- InSbSe3, nanosheet, in the BiSbSe3 lattice: HSEsol (remark: doubtful) electron affinity 5.3 eV
- FePd (iron palladium) (P6_3/mmc): EAM (force field) average volume per atom 13 A^3/atom
- InLiPI (R3m), at 2 gigapascals: DFT-PBEsol volume strain εV -5.894 %
- RuAl (P-6m2): DFT-PBE (remark: without LO-TO splitting) ω_max(Γ) 377 cm-1
- Fe2PCl, nanosheet: DFT-PBEsol spin polarization around the Fermi energy -8.93 %, maximum atom-resolved spin moment 2.082 μB
- Y2O3 (yttrium oxide) (Pbcn): GLLB-SC calculated direct band gap 7.967 eV; vs measured: Y2O3 (cubic, Ia-3): band gap = 5.6 eV
- monoclinic indium monoselenide: r2SCAN+rVV10 average volume per atom 27 A^3/atom
- 3R-copper aluminum oxide, biaxially strained by -2.4% in the (0001) plane: DFT (LDA) calculated band-gap energy 2.0 eV
- ordered In0.5Al1.5O3 (Pm): HSE06@PBE calculated band-gap energy 3.5 eV
- Ge2Ga2O5 (P-3m1): DFT (r2SCAN) hole conductivity effective mass (directional harmonic mean) 1.074 m0
- ordered In0.5Ga0.5N (P3m1): DFT-PBEsol θD from the mean sound velocity 460.6 K
- Al2BiScO6 (R3), +1.6% [0001] uniaxial strain, lateral dimensions fixed: PBE0 (remark: doubtful: the step to a band edge, which was taken from another method's bands, may not hold here) calculated direct band gap 5.185 eV